Calculated properties

## Ca2HgO2Cl2 (space group C2/m)
DFT-r2SCAN results
average distance from the Cl site to its 18 nearest neighbors: 3.511 Å